{"compound": "ZrO2 (zirconium dioxide)", "space_group": "Pca2_1, no. 29", "system": "Re_{Zr} defect", "method": "DFT-r2SCAN", "Q_Bader(Re), q = +3 [e]": 3.07, "Q_Bader(Re), q = +2 [e]": 2.84, "Q_Bader(Re), q = +1 [e]": 2.59, "Q_Bader(Re), q = 0 [e]": 2.28, "Q_Bader(Re), q = -1 [e]": 1.88, "Q_Bader(Re), q = -2 [e]": 1.46}
{"compound": "antipolar orthorhombic (Pbca) ZrO2 with uncompensated vacancies on 1.56% of the O sites", "system": "stress-free, Zr32O63 cell", "method": "r²SCAN+rVV10", "cell volume per cation [Å³]": 33.59}
{"compound": "gas-phase reaction SiF3(NEtMe) → SiHF3 + MeN=CHMe", "method": "transition-state theory on CCSD(T)//PBE0-D3(BJ)", "remark": "not checked against measurements", "log10 k_uni (s⁻¹) in the high-pressure limit at 200 °C": -20.8, "log10 k_uni (s⁻¹) in the high-pressure limit at 300 °C": -14.9, "log10 k_uni (s⁻¹) in the high-pressure limit at 400 °C": -10.7}
{"compound": "amorphous InGaZnO4 of low density (4.75 g/cm³)", "system": "In atom (bonded to 5 O at 2.09 to 2.22 Å) (the higher in coupling of 2 such), defect-free, quenched sample 2", "method": "LAK on r²SCAN geometries", "remark": "such values missed their lab check, which had only other elements; a learned potential made the glass", "C_Q(¹¹⁵In) [MHz]": 175}
{"compound": "dissociation of adsorbed BH2Cl into adsorbed BH2 and Cl on Mo(110)", "method": "harmonic transition-state theory on optB88-vdW//rev-vdW-DF2", "remark": "the same calculation in rev-vdW-DF2 missed its lab check on barriers; the saddle has no imaginary mode on a rigid slab", "log₁₀ of the forward rate constant kf (s⁻¹) at 200 °C": 11.6, "log₁₀ of the forward rate constant kf (s⁻¹) at 300 °C": 11.9, "log₁₀ of the forward rate constant kf (s⁻¹) at 400 °C": 12.1, "log10 of the reverse rate constant in s⁻¹ at 300 °C, per site at unit coverages": 3.1, "log10 of the reactive sticking coefficient at 300 °C": 0.0}
{"compound": "aqueous cleavage of the Si-O bond of SiF2-O in the ring SiF2O(SiH2O)3 (a cluster model of SiO2) by acid hydrolysis with H3O⁺", "system": "microsolvated by 3 extra waters, 1 mol/L etchant, associative route", "method": "ωB97M-V/SMD//B3LYP-D4", "remark": "this method missed its lab check; probably too high, as the hydronium must stay beside the bond", "Gibbs free energy of the third intermediate (adduct) relative to the separated reactants at 25 °C [kJ mol⁻¹]": 76.8, "ΔG of the product complex vs. separated reactants (25 °C) [kJ mol⁻¹]": 57.0}
{"compound": "NiAl(110), terrace coverage 1.1 Br/nm²", "system": "etch step *Al + *Br → AlBr(g) (the Al is an adatom, and takes Br from the terrace), 0.92 nm² supercell", "method": "transition-state theory on r²SCAN+rVV10", "remark": "not checked against measurements; a higher saddle may lie on the way; the products lie above the transition state", "lg(k/s⁻¹) for passage over the barrier at 25 °C": 9.9, "lg(k/s⁻¹) for passage over the barrier at 250 °C": 10.9, "lg(k/s⁻¹) for passage over the barrier at 600 °C": 11.5}
{"compound": "gas-phase dissociative ionization e⁻ + Ti(NEtMe)3 → Ti(NEtMe)2 + NEtMe⁺ (rearranged) + 2 e⁻", "method": "ωB97M-V//ωB97X-D3(BJ)", "remark": "not checked against measurements", "thermochemical onset at 0 K [eV]": 8.71}
{"compound": "OSG network (SiCOH) of composition Si30C10O55H30 with a third as many CH3 groups as silicon atoms", "system": "reaction Si-O + HCl → Si-Cl + H-O of one molecule with one Si-O bond, attack at the Si of one SiO4 unit, 1.62 Å bond taken as typical, leaving O shared by 2 Si with a bridging angle of 137°", "method": "PBE0-D3(BJ) on r²SCAN+rVV10 geometries", "remark": "barely checked against measurements; the glass is a bond-switching model; probably about 0.2 eV too low, to judge by coupled cluster on molecules; the highest of 2 saddles; a higher saddle may lie on the way", "reaction barrier measured from the free molecule and the empty glass [eV]": 1.33, "barrier to reaction from the molecule's energetically most favourable state beside the bond [eV]": 1.46}
{"compound": "OH-terminated α-cristobalite SiO2(101) with 4.9 single Si-OH groups per nm²", "system": "band of the bend of OH bonded to Hf and Si (mixed with the bend of OH bonded to Si; motion of the slab's own bonds; the higher in wavenumber of 2 such; 2 modes per cell) at the reacting site before the step Hf-O-H* + HfCl4 → Hf-O-HfCl3* + HCl (earlier: HfCl4 binds at O-H and loses Cl as HCl, then H2O replaces the grafted group's Cl with OH, releasing HCl (three times)), 1.6 nm² surface cell", "method": "rev-vdW-DF2", "remark": "not checked against measurements", "out-of-plane IR intensity per cell [km/mol]": 18}
{"compound": "CO2* → CO* + O* on the Al-terminated θ-CuAl2(001) surface", "method": "RPBE//rev-vdW-DF2", "remark": "not checked against measurements", "energy change of the surface reaction, each species adsorbed on its own [eV]": -0.57}
{"compound": "reaction AlH(Me-amd)* → Al(Me-amd)* + H* on Al/Sc-terminated Al3Sc(111)", "system": "Me-amd: N,N'-dimethylacetamidinate", "method": "r²SCAN+rVV10//rev-vdW-DF2", "remark": "the same calculation in rev-vdW-DF2 missed its lab check", "Ea from the adsorbed reactant [eV]": 0.62}
{"compound": "holmium-doped tetragonal Hf0.5Zr0.5O2 (space group P42/nmc) with Ho on 6.25% of its cation sites and compensating vacancies on 1.56% of its O sites", "system": "cell and ions relaxed to zero stress, single Hf15Zr15Ho2O63 SQS cell", "method": "DFT-PBEsol", "remark": "the same calculation in r2SCAN+rVV10 missed its lab check", "mean static dielectric constant at fixed strain": 49.3, "lowest principal static dielectric constant at constant strain": 22.1, "intermediate principal component of the static permittivity tensor (clamped)": 57.1, "greatest principal value of the static relative permittivity tensor at zero strain change": 68.8}
{"compound": "gas-phase conversion of SiCl4 to SiH3SiCl3 via silylation by Si2H6 with release of SiH3Cl", "method": "ωB97M-V//ωB97X-D3(BJ)", "remark": "not checked against measurements", "enthalpic barrier at 298 K from infinitely separated reactants along the singlet reaction path [kJ mol⁻¹]": 260.0}
{"compound": "In2O3 with an amorphous structure", "system": "H atom (neighbours In at 1.86 Å (which has 5 O), In at 1.93 Å (5 O); nearest O at 2.47 and 2.51 Å) at an O vacancy holding one H (charge 0; as H on metal; the missing O was bonded to 3 In; nearest metals In at 1.6 Å, In at 2.1 Å, In at 2.4 Å, In at 3.1 Å and In at 3.8 Å)", "method": "DFT-r2SCAN", "remark": "a learned potential made the glass; this form is never the stable one in HSE06", "atomic s spin population ρs in the PAW sphere [electrons]": 0.003}
{"compound": "otherwise pristine Si(001)-2×1 surface except for one Sb atom located just underneath the site", "system": "reaction H* + H* → H2(g) (recombinative desorption) at neighbouring atoms of two dimers in one row (Si-H and Si-H), 2.36 nm² supercell", "method": "RPBE//r²SCAN+rVV10", "remark": "r2SCAN+rVV10 missed its lab check on barriers", "ΔE‡ [eV]": 1.95, "reverse barrier from the adsorbed products [eV]": 0.31}
{"compound": "amorphous Al2O3 surface bearing 7.2 OH groups per nm²", "system": "reaction MoCl5 → MoCl5* (between the inhibitors) at a full inhibitor layer of bis(dimethylamino)dimethylsilane (bound by SiMe2(NMe2)2 + H* → SiC4H12N* + C2H7N; 1.8 per nm²), lateral cell area 1.11 nm², under 10 Pa of gas", "method": "transition-state theory on r²SCAN+rVV10", "remark": "not checked against measurements; from a constrained structure, not a true saddle; one patch of a glass that a learned potential made; the slab has a lower form; the top may be a constrained point on the way into the layer; with estimated vibrations", "log10 of the attempt frequency for reaction from the adsorbed state in s⁻¹ at 400 °C": 12.2, "log k (base 10, k in s⁻¹) for the surface reaction from the adsorbed state at 400 °C": 10.7}
{"compound": "reaction Ti(N(CH3)2)4(g) + 3 Al(CH3)3(g) → Al3Ti(s) + 4 CH3NCH2(g) + 5/2 C2H6(g) + 4 CH4(g)", "method": "optB88-vdW//rev-vdW-DF2", "remark": "this method missed its lab check, putting depositions too far uphill", "ΔE_elec of reaction [eV]": 1.44, "ΔG_rxn (200 °C, each gas at 1 bar) [eV]": -1.95, "ΔG_rxn (300 °C, each gas at 1 bar) [eV]": -2.63, "ΔG_rxn (400 °C, each gas at 1 bar) [eV]": -3.28}
{"compound": "Rh_6 adsorbed on pristine rutile TiO2(110)", "system": "without surface reaction", "method": "r²SCAN+rVV10", "remark": "this method missed its lab check; depends on the slab's thickness", "energy of the heaped or upright form less the flat-lying form [eV]": -1.01}
{"compound": "the Si adatom on Si-terminated B20 RhSi(111)", "system": "ideal cut, lowest-energy termination", "method": "DFT-PBEsol", "remark": "the same calculation in r2SCAN missed its lab check on pure metals' adatoms; this ideal face wouldn't be stable in equilibrium", "migration barrier [eV]": 0.92, "total activation energy of diffusion (E_form + E_mig), stoichiometric crystal at 300 °C [eV]": 1.85}
{"compound": "pristine Ru(0001)", "system": "band of the Ru-O stretch of O bonded to Mo and Ru (the lower in wavenumber of 2 such; one mode per cell) at the reacting site after the step MoO2Cl2 → MoO2Cl* + Cl*, 1.0 nm² surface cell", "method": "DFT-PBEsol", "remark": "not checked against measurements; the product may have lower forms", "out-of-plane IR intensity per cell [km/mol]": 4.7}
{"compound": "thermal ALD of TiSi2 on Si-terminated C54-TiSi2(111) from TiBr4, then SiCl4, then H2", "system": "doses: 10 Pa for 2 s then 100 Pa for 10 s then 100 Pa for 10 s, with 5 s purges", "method": "a mean-field microkinetic model on r²SCAN+rVV10//rev-vdW-DF2 (worse than guessing on published processes)", "remark": "this model missed its lab check; saturation is unsure, as dense layers rebuild the surface; no growth of TiSi2; that may be false, as this functional puts deposition too far uphill", "net per-cycle Si growth at 100 °C [atoms/nm²]": 0.00, "net per-cycle Ti growth at 100 °C [atoms/nm²]": 0.00, "net per-cycle Si growth at 200 °C [atoms/nm²]": 0.00, "net per-cycle Ti growth at 200 °C [atoms/nm²]": 0.00, "net per-cycle Si growth at 300 °C [atoms/nm²]": 0.00, "net per-cycle Ti growth at 300 °C [atoms/nm²]": 0.00}
{"compound": "4H-SiC", "space_group": "P63mc", "system": "Cl on C's site next to a vacancy of Si, 4H polytype, charge 0, spin 1/2, on the hexagonal site of C and the quasi-cubic site of Si, about C1 symmetry, nucleus: C with 3 Si at 1.83 to 1.84 Å, with the most spin", "method": "r²SCAN on HSE06 geometries", "Voronoi atomic spin population ρ [electrons]": 0.608}
{"compound": "the aqueous cleavage of the Si-N bond of Si(NH2)3-NHSi(NH2)3 (a cluster model of silicon nitride) by acid hydrolysis with H3O⁺", "system": "3 further explicit waters, etchant at 1 mol/L, associative path", "method": "ωB97M-V/SMD//B3LYP-D4", "remark": "this method missed its lab check", "E_elec(PC) rel. to isolated reactants [kJ mol⁻¹]": -224.0}
{"compound": "gaseous LaCl", "system": "name: lanthanum monochloride", "method": "binary-encounter-Bethe (BEB) theory on Hartree-Fock orbitals with an ωB97M-V threshold", "remark": "not checked against measurements; its ionization threshold is unsure; Hartree-Fock's electronic state may differ from DFT's; a ground state's spin is unsure; spin-contaminated", "electron-impact ionization rate constant (Maxwellian EEDF, Te = 2 eV) [m³/s]": 4.6e-15, "electron-impact ionization rate constant (Maxwellian EEDF, Te = 3 eV) [m³/s]": 1.6e-14, "electron-impact ionization rate constant (Maxwellian EEDF, Te = 5 eV) [m³/s]": 4.9e-14, "electron-impact ionization rate constant (Maxwellian EEDF, Te = 10 eV) [m³/s]": 1.4e-13}
{"compound": "gas-phase dissociation YMeCl2 → YCl2 + CH3", "method": "r²SCAN-D4//ωB97X-D3(BJ)", "remark": "not checked against measurements", "BDE(0 K) [eV]": 2.72}
{"compound": "rutile TiO2 supercell (8 formula units) with 2 Al and 1 Mo substituting for Ti atoms", "system": "most stable arrangement identified, unstressed, Imm2 (No. 44), ideal rutile frame with a ≤ b", "method": "DFT-PBEsol", "remark": "not checked against measurements", "a-axis length [angstrom]": 4.574, "length of lattice vector b [angstrom]": 4.574, "c [angstrom]": 2.927, "cell volume per formula unit [Å³]": 30.61, "maximum absolute deviation of the lattice angles α, β, γ from 90° [deg]": 1.6}
{"compound": "OH- and H-passivated Si(100)-2×1 (one of each per dimer, OH lining one side of the row and H the other)", "system": "surface Si atom (bonded to H and 2 Si, and to C of the adsorbate; 1.4 Å below the adsorbate-free surface's top heavy atom) beside reacted benzaldehyde (inserted into a surface Si-Si bond), adsorption density 0.85 nm⁻²", "method": "HSE06 ΔSCF on r²SCAN+rVV10 geometries", "remark": "its lab check passed, but had no case like this; other products may be lower", "Si 2p3/2 binding energy (referenced to the vacuum level of the adsorbate-free surface, calibrated to one measured line) [eV]": 104.02, "Si 2p3/2 CLS relative to the substrate component [eV]": 0.34}
{"compound": "surface reaction SiClCH2CHCH2* → SiCH2CHCH2* + Cl* on the Ni-terminated δ-Ni2Si(100) surface (axes b < a < c)", "method": "r²SCAN+rVV10//rev-vdW-DF2", "remark": "the same calculation in rev-vdW-DF2 missed its lab check", "Ea from the adsorbed reactant [eV]": 0.31}
{"compound": "Ru–Re pair (neutral atoms, isolated)", "system": "classical trajectories on the repulsive branch of the lowest potential curve found, at the stated c.m. energy", "method": "scalar-relativistic LDA", "remark": "not checked against measurements", "cross section for momentum transfer at an energy of 100 eV [Å²]": 4.66, "cross section for momentum transfer at an energy of 300 eV [Å²]": 3.23, "cross section for momentum transfer at an energy of 1000 eV [Å²]": 1.95, "cross section for momentum transfer at an energy of 3000 eV [Å²]": 1.10}
{"compound": "CH3NH2 adsorbed on Al-terminated Al3Ta(110)", "method": "detailed balance with unit sticking on r²SCAN+rVV10//rev-vdW-DF2", "remark": "the same calculation in rev-vdW-DF2 missed its lab check on binding energies", "log10(k_des/s⁻¹) at 200 °C": 4.8, "log10(k_des/s⁻¹) at 300 °C": 6.7, "log10(k_des/s⁻¹) at 400 °C": 8.1}
{"compound": "wurtzite GaN with Y on 16.7% of the cation sites", "system": "(0001) film at -2% biaxial strain, one quasi-random Ga40Y8N48 cell, lowest unconstrained path found for polarization reversal in 48 formula units", "method": "r²SCAN+rVV10", "remark": "not checked against measurements", "activation barrier for ferroelectric switching [meV per formula unit]": 97.0}